Computed values

Crystal & Method & Remark & ΔE$_c$ (Ca$_{0.9}$Al$_{0.1}$O$_{1.05}$ relative to GaAs) [eV] & ΔE$_v$ (GaAs relative to Ca$_{0.9}$Al$_{0.1}$O$_{1.05}$) [eV] \\
\hline
amorphous Ca0.9Al0.1O1.05 on GaAs & r²SCAN with hybrid band edges & a learned potential made the glass; this method failed its lab check & 1.645 & 2.421 \\